Calculated properties

| formula | case | theory | remark | result |
|---|---|---|---|---|
| (2×1) Si0.5Ge0.5(100) with one hydrogen atom chemisorbed on each atom of the surface dimers | etch step (*Ge)(*Si)GeF2 + HF(g) → (*Ge)GeF3 + *SiH (HF breaking the Ge-Si back bond; once the site has reacted with 1 HF), at the Ge whose 2.39 Å bond ruptures, initially bound to F at 1.75 and 1.77 Å, Si at 2.39 Å and Ge at 2.43 Å, lateral cell area 1.22 nm² | HSE06-D3(BJ)//r2SCAN+rVV10 with a ωB97M-V cluster correction | r2SCAN+rVV10 missed its lab check on barriers; one random arrangement of the alloy | activation barrier (from the adsorbed state) 2.20 eV; transition-state energy (relative to the separated reactants) 1.81 eV; reverse barrier 2.09 eV |
| bare Al(111) | reaction C5H5* + H* → CpH (ligand's removal by adsorbed hydrogen; following CpH → C5H5* + H*), 1.10 nm² cell | r2SCAN+rVV10 | not checked against measurements | activation barrier 0.72 eV; reverse barrier (from the adsorbed products) 1.03 eV; overall barrier (largest rise from any state to a later one, desorption included) 0.72 eV |
| a-ZrSiO4 | reaction Zr-O + NH3 → Zr-NH2 + H-O of one molecule with one Zr-O bond, for the bond with the lowest-lying transition state identified | r2SCAN on r2SCAN+rVV10 geometries | barely checked against measurements; a learned potential made the glass; probably about 0.2 eV too low, to judge by coupled cluster on molecules; the search is unsure in glasses with a metal; the attacked bond doesn't fully break | activation barrier (from the molecule's lowest state beside the bond) 0.85 eV |
| clean (100) surface of MgO | ligand transfer O* + SiF4 → O-SiF3* + F*, which hands F to a top Mg atom (originally bonded to 5 O), 1.41 nm² surface cell | rev-vdW-DF2//r2SCAN+rVV10 | not checked against measurements; a higher saddle may lie on the way; a lower path may exist; the saddle covers only a later part of the step; the saddle may be that of another motion | activation barrier (from the adsorbed state) 1.74 eV; transition-state energy (relative to the separated reactants) 0.25 eV; overall barrier (largest rise from any state to a later one) 1.74 eV |
| AlN(10-10) slab, otherwise clean | reaction GaCl2* → GaCl* + Cl* (decomposition of an adsorbed fragment; the group's Cl moves to a surface Al atom that is three or more bonds from its site, and its Ga atom bonds to a surface N atom that is two bonds from its site) at two bonded surface atoms (Al-H and N-GaCl2), 1.23 nm² supercell | r2SCAN+rVV10 | this method missed its lab check on barriers; the surface rearranged as it relaxed | activation barrier (from the start of the path) 0.19 eV; reverse barrier 0.00 eV |
| F-terminated α-quartz SiO2(0001) (9.7 F/nm²) | etch step (*O)SiF3 + ClF3(g) → *OClF2 + SiF4(g) (ClF3 breaking the last Si-O back bond; once the site has reacted with 1 HF), 1.44 nm² surface cell | r2SCAN+rVV10 | this method missed its lab check on barriers; a higher saddle may lie on the way; a lower path may exist; the saddle covers only a later part of the step | activation barrier (from the adsorbed state) 1.59 eV; transition-state energy (relative to the separated reactants) 1.29 eV; overall barrier (largest rise from any state to a later one, desorption included) 1.59 eV |
| pristine amorphous HfO2 surface | etch step Br2(g) → Br (on 1 Hf and 1 O) + Br (on 1 Hf) (Br2 breaking its Br-Br bond), 1.19 nm² surface cell | ωB97M-V//r2SCAN+rVV10 | not checked against measurements; a lower path may exist; one patch of a glass that a learned potential made | activation barrier (from the start of the path) -0.13 eV; transition-state energy (relative to the separated reactants) -0.87 eV; reverse barrier 0.32 eV; overall barrier (largest rise from any state to a later one) 0.00 eV |
| bare AlSb(110) | reaction H2O(g) → OH* + H* (dissociative adsorption; OH goes to the Al atom and H to the Sb atom) at two bonded surface atoms (bare Al and bare Sb), 1.61 nm² surface cell | rev-vdW-DF2//r2SCAN+rVV10 | r2SCAN+rVV10 missed its lab check on barriers | activation barrier (from the adsorbed state) 1.02 eV; transition-state energy (relative to the separated reactants) -0.05 eV; reverse barrier 0.81 eV |